Computed values

GaB$_{2}$AlN$_{3}$As [No. 6] was studied in DFT-HSE06 (remark: doubtful: the cell and its end members may not have kept one structure), where its energy of mixing from Ga3AlN3As and B3AlN3As in the Pm structure equals 103.9 meV/atom.
Within DFT-HSE06, Ga$_{2}$BAlN$_{3}$As [No. 6] (remark: doubtful: the cell and its end members may not have kept one structure) is found to have an energy of mixing from Ga3AlN3As and B3AlN3As in the Pm structure of -111.7 meV/atom.